Computed values

| Crystal | Case | Method | Remark | O 1s XPS binding energy shift (initial-state approximation) referenced to the mean of all O sites in the defect-free film [eV] | O 1s binding energy shift in the initial-state approximation, relative to the same atom without the defect [eV] |
|---|---|---|---|---|---|
| amorphous InGaZnO4 (cooled at 3 K/ps) | O atom (bonded to 2 In and 1 Zn; 2.70 Å from the defect) at an O vacancy holding one H (charge +1; as H on metal; the missing O was bonded to 1 In, 1 Ga and 2 Zn; nearest metals Zn at 1.8 Å, In at 2.2 Å, Zn at 2.3 Å, Zn at 3.0 Å and Ga at 3.1 Å) | r2SCAN meta-GGA | not checked against measurements; a learned potential made the glass; without the cell's charged background, about 0.2 eV higher per unit of positive charge; with the core hole its sign may differ | -0.21 | 0.26 |